Computed values

According to r²SCAN+rVV10, K2O10S3 (space group #2) has an elastic shear modulus of 10 GPa and a modulus of elasticity of 25 GPa.

At the r²SCAN level, Al2PbS3 (space group #162) shows an elastic shear modulus of 21 GPa and a modulus of elasticity of 54 GPa.

According to r²SCAN+rVV10, Cd30S11Se21Sn (space group #8) has an elastic shear modulus of 15 GPa and a modulus of elasticity of 40 GPa.

According to r²SCAN, Ag24F48GdRh7 (space group #2) has an elastic shear modulus of 9 GPa and a modulus of elasticity of 26 GPa.

At the r²SCAN level, ordered Hf0.5Zr0.5O2 (space group #14) shows an elastic shear modulus of 101 GPa and a modulus of elasticity of 262 GPa.

According to r²SCAN, CoGa3Ni2 (space group #164) has an elastic shear modulus of 63 GPa and a modulus of elasticity of 168 GPa.

According to r²SCAN, Fe16Ge7Mn6 (space group #225) has an elastic shear modulus of 50 GPa and a modulus of elasticity of 132 GPa.

According to r²SCAN+rVV10, Mg2Pb3Se5 (space group #166) has an elastic shear modulus of 31 GPa and a modulus of elasticity of 79 GPa.

According to r²SCAN, Se6SiW2 (space group #39) has an elastic shear modulus of 13 GPa and a modulus of elasticity of 33 GPa.

According to r²SCAN, ordered ScTe0.75Se0.25 (space group #65) has an elastic shear modulus of 33 GPa and a modulus of elasticity of 86 GPa.

At the r²SCAN+rVV10 level, ErBiS3 (space group Pnma) shows an elastic shear modulus of 28 GPa and a modulus of elasticity of 73 GPa.

According to r²SCAN, C3Zr4 (space group #214) has an elastic shear modulus of 123 GPa and a modulus of elasticity of 300 GPa.